[DFT-r2SCAN] BaZnGaGe2 (barium zinc gallium germanide) [I-4m2]: Ba 5p PDOS per atom integrated over occupied states = 6.0, Ba 5p-band center vs. E_F (occupied states) = -14.22 eV, Zn 3d PDOS per atom integrated over occupied states = 10, Zn 3d-band center vs. E_F (occupied states) = -7.82 eV, Ga 4s PDOS per atom integrated over occupied states = 1.3, Ga 4s-band center vs. E_F (occupied states) = -6.39 eV
[r²SCAN+U] CoRh2TiO6 (cobalt rhodium titanium oxide) [R3]: Co 3d PDOS per atom integrated over occupied states = 7.2, barycentre of the filled part of the Co 3d band referenced to the valence band edge E_v = -3.13 eV, Rh 4d PDOS per atom integrated over occupied states = 7.3, barycentre of the filled part of the Rh 4d band referenced to the valence band edge E_v = -2.49 eV, Ti 3d PDOS per atom integrated over occupied states = 1.9, barycentre of the filled part of the Ti 3d band referenced to the valence band edge E_v = -4.55 eV
[DFT-r2SCAN] Ba3ZrRu2O9 (barium zirconium ruthenium oxide) [P63/mmc]: O 2p PDOS per atom integrated over occupied states = 5.0, O 2p-band center vs. E_F (occupied states) = -3.96 eV
[DFT-r2SCAN] Mn3GaC2 (manganese gallium carbide) [P63/mmc]: C 2p PDOS per atom integrated over occupied states = 3.4, C 2p-band center vs. E_F (occupied states) = -5.02 eV
[DFT-r2SCAN] intermetallic BaAgGa2Al [I-4m2]: Ba 5p PDOS per atom integrated over occupied states = 5.9, Ba 5p-band center vs. E_F (occupied states) = -13.35 eV, Ag 4d PDOS per atom integrated over occupied states = 9.8, Ag 4d-band center vs. E_F (occupied states) = -5.00 eV, Ga 4s PDOS per atom integrated over occupied states = 1.3, Ga 4s-band center vs. E_F (occupied states) = -6.32 eV
[DFT-r2SCAN] Ti3Sb2P6O24 [R3]: Ti 3d PDOS per atom integrated over occupied states = 1.9, barycentre of the filled part of the Ti 3d band referenced to the valence band edge E_v = -4.26 eV, Sb 5s PDOS per atom integrated over occupied states = 1.7, barycentre of the filled part of the Sb 5s band referenced to the valence band edge E_v = -6.13 eV, Sb 5p PDOS per atom integrated over occupied states = 1.4, barycentre of the filled part of the Sb 5p band referenced to the valence band edge E_v = -4.31 eV
[DFT-r2SCAN] ordered MnCo2Ge0.75Si0.25 [R-3m]: Mn 3d PDOS per atom integrated over occupied states = 5.8, Mn 3d-band center vs. E_F (occupied states) = -2.42 eV, Co 3d PDOS per atom integrated over occupied states = 8.0, Co 3d-band center vs. E_F (occupied states) = -2.03 eV, Ge 4s PDOS per atom integrated over occupied states = 1.4, Ge 4s-band center vs. E_F (occupied states) = -10.11 eV
[DFT-r2SCAN] intermetallic ZrGa2Al3 [C2/c]: Zr 4d PDOS per atom integrated over occupied states = 3.4, Zr 4d-band center vs. E_F (occupied states) = -2.35 eV, Ga 4s PDOS per atom integrated over occupied states = 1.0, Ga 4s-band center vs. E_F (occupied states) = -6.72 eV, Ga 4p PDOS per atom integrated over occupied states = 2.2, Ga 4p-band center vs. E_F (occupied states) = -3.89 eV
[DFT-r2SCAN] Sc3Cu4Si4 (scandium copper silicide) [Immm]: Sc 3d PDOS per atom integrated over occupied states = 1.9, Sc 3d-band center vs. E_F (occupied states) = -2.06 eV, Cu 3d PDOS per atom integrated over occupied states = 9.7, Cu 3d-band center vs. E_F (occupied states) = -3.86 eV, Si 3p PDOS per atom integrated over occupied states = 3.4, Si 3p-band center vs. E_F (occupied states) = -3.30 eV
[DFT-r2SCAN] Ba5Al5Sb (barium aluminum antimonide) [P-6m2]: Ba 5p PDOS per atom integrated over occupied states = 6.0, Ba 5p-band center vs. E_F (occupied states) = -14.45 eV, Al 3p PDOS per atom integrated over occupied states = 2.7, Sb 5s PDOS per atom integrated over occupied states = 1.8, Sb 5s-band center vs. E_F (occupied states) = -8.93 eV, Sb 5p PDOS per atom integrated over occupied states = 4.8
[r²SCAN+rVV10] C15H10BrClO2S [P-1]: S 3p PDOS per atom integrated over occupied states = 2.7, barycentre of the filled part of the S 3p band referenced to the valence band edge E_v = -5.02 eV, Br 4p PDOS per atom integrated over occupied states = 5.0, barycentre of the filled part of the Br 4p band referenced to the valence band edge E_v = -2.47 eV, Cl 3p PDOS per atom integrated over occupied states = 5.1, barycentre of the filled part of the Cl 3p band referenced to the valence band edge E_v = -2.96 eV
[DFT-r2SCAN] intermetallic CaScRh4 [F-43m]: Sc 3d PDOS per atom integrated over occupied states = 1.7, Sc 3d-band center vs. E_F (occupied states) = -2.09 eV, Rh 4d PDOS per atom integrated over occupied states = 8.4, Rh 4d-band center vs. E_F (occupied states) = -2.48 eV
[DFT-r2SCAN] InHfF6 (indium hafnium fluoride) [Fm-3m]: In 5s PDOS per atom integrated over occupied states = 1.1, barycentre of the filled part of the In 5s band referenced to the valence band edge E_v = -2.90 eV, In 5p PDOS per atom integrated over occupied states = 0.4, barycentre of the filled part of the In 5p band referenced to the valence band edge E_v = -7.01 eV, Hf 5d PDOS per atom integrated over occupied states = 1.4, barycentre of the filled part of the Hf 5d band referenced to the valence band edge E_v = -6.91 eV
[DFT-r2SCAN] NiPt2Cu2 [C2/m]: Ni 3d PDOS per atom integrated over occupied states = 8.8, Ni 3d-band center vs. E_F (occupied states) = -1.91 eV, Pt 5d PDOS per atom integrated over occupied states = 9.1, Pt 5d-band center vs. E_F (occupied states) = -3.44 eV, Cu 3d PDOS per atom integrated over occupied states = 9.7, Cu 3d-band center vs. E_F (occupied states) = -2.61 eV
[DFT-r2SCAN] intermetallic ScZr2Rh9 [P4/mmm]: Sc 3d PDOS per atom integrated over occupied states = 1.8, Sc 3d-band center vs. E_F (occupied states) = -2.49 eV, Zr 4d PDOS per atom integrated over occupied states = 2.9, Zr 4d-band center vs. E_F (occupied states) = -2.97 eV, Rh 4d PDOS per atom integrated over occupied states = 8.3, Rh 4d-band center vs. E_F (occupied states) = -2.59 eV
[DFT-r2SCAN] AlAsO4 (aluminium arsenate) [I-4]: O 2p PDOS per atom integrated over occupied states = 5.1, barycentre of the filled part of the O 2p band referenced to the valence band edge E_v = -1.77 eV
[DFT-r2SCAN] intermetallic PtCuIn [P4/nmm]: In 5p PDOS per atom integrated over occupied states = 2.1, In 5p-band center vs. E_F (occupied states) = -3.95 eV
[DFT-r2SCAN] intermetallic Au8Zn3Ga2 [Cmmm]: Ga 4p PDOS per atom integrated over occupied states = 2.7, Ga 4p-band center vs. E_F (occupied states) = -3.97 eV
[r²SCAN+U+rVV10] Na3Fe2Cl8 [C2/m]: Fe 3d PDOS per atom integrated over occupied states = 6.0, Fe 3d-band center vs. E_F (occupied states) = -5.56 eV, Cl 3p PDOS per atom integrated over occupied states = 5.6, Cl 3p-band center vs. E_F (occupied states) = -2.95 eV
[DFT-r2SCAN] CaCu8As4 (calcium copper arsenide) [I4/m]: Cu 3d PDOS per atom integrated over occupied states = 9.7, Cu 3d-band center vs. E_F (occupied states) = -3.14 eV, As 4s PDOS per atom integrated over occupied states = 1.8, As 4s-band center vs. E_F (occupied states) = -11.42 eV, As 4p PDOS per atom integrated over occupied states = 4.3, As 4p-band center vs. E_F (occupied states) = -3.73 eV
[DFT-r2SCAN] AuSb2P [Pmm2]: P 3p PDOS per atom integrated over occupied states = 3.6, P 3p-band center vs. E_F (occupied states) = -3.68 eV
[r²SCAN+U] BaLuCo4O7 (barium lutetium cobalt oxide) [Pna21]: Co 3d PDOS per atom integrated over occupied states = 7.1, barycentre of the filled part of the Co 3d band referenced to the valence band edge E_v = -3.24 eV, O 2p PDOS per atom integrated over occupied states = 5.2, barycentre of the filled part of the O 2p band referenced to the valence band edge E_v = -3.32 eV
[r²SCAN+rVV10] PtTeS [C2/m]: S 3p PDOS per atom integrated over occupied states = 4.5, S 3p-band center vs. E_F (occupied states) = -4.11 eV
[DFT-r2SCAN] Mg2PtIrO8 [Cmmm]: Pt 5d PDOS per atom integrated over occupied states = 7.2, Pt 5d-band center vs. E_F (occupied states) = -4.73 eV, Ir 5d PDOS per atom integrated over occupied states = 6.0, Ir 5d-band center vs. E_F (occupied states) = -5.30 eV, O 2p PDOS per atom integrated over occupied states = 4.9, O 2p-band center vs. E_F (occupied states) = -3.44 eV
[r²SCAN+rVV10] NbRuTe2 (niobium ruthenium telluride) [P21/c]: Ru 4d PDOS per atom integrated over occupied states = 7.3, Ru 4d-band center vs. E_F (occupied states) = -2.85 eV, Nb 4d PDOS per atom integrated over occupied states = 4.2, Nb 4d-band center vs. E_F (occupied states) = -2.64 eV, Te 5s PDOS per atom integrated over occupied states = 1.8, Te 5s-band center vs. E_F (occupied states) = -11.75 eV
[r²SCAN+U+rVV10] WRb2OCl5 [I4mm]: Cl 3p PDOS per atom integrated over occupied states = 5.5, barycentre of the filled part of the Cl 3p band referenced to the valence band edge E_v = -2.17 eV
[DFT-r2SCAN] Y3ScC2Te2 [P3m1]: Te 5p PDOS per atom integrated over occupied states = 4.6, Te 5p-band center vs. E_F (occupied states) = -3.13 eV
[r²SCAN+rVV10] YZnInSe3 (yttrium zinc indium selenide) [Cmcm]: Y 4d PDOS per atom integrated over occupied states = 1.9, Zn 3d PDOS per atom integrated over occupied states = 10, barycentre of the filled part of the Zn 3d band referenced to the valence band edge E_v = -7.21 eV, In 5s PDOS per atom integrated over occupied states = 1.9, barycentre of the filled part of the In 5s band referenced to the valence band edge E_v = -3.05 eV, In 5p PDOS per atom integrated over occupied states = 0.9
[DFT-r2SCAN] Sr2AuGeSi2 [Fmmm]: Si 3p PDOS per atom integrated over occupied states = 3.4, Si 3p-band center vs. E_F (occupied states) = -3.08 eV
[DFT-r2SCAN] intermetallic TaMn3 [P3m1]: Ta 5d PDOS per atom integrated over occupied states = 4.2, Ta 5d-band center vs. E_F (occupied states) = -2.26 eV, Mn 3d PDOS per atom integrated over occupied states = 5.7, Mn 3d-band center vs. E_F (occupied states) = -2.80 eV
[DFT-r2SCAN] intermetallic U2Pt2In [P4/mbm]: In 5s PDOS per atom integrated over occupied states = 1.1, In 5s-band center vs. E_F (occupied states) = -5.64 eV, In 5p PDOS per atom integrated over occupied states = 1.9, In 5p-band center vs. E_F (occupied states) = -2.48 eV
[DFT-r2SCAN] Y3SiS2 [Immm]: Y 4d PDOS per atom integrated over occupied states = 2.0, Si 3p PDOS per atom integrated over occupied states = 3.2, Si 3p-band center vs. E_F (occupied states) = -2.02 eV, S 3p PDOS per atom integrated over occupied states = 4.7, S 3p-band center vs. E_F (occupied states) = -5.02 eV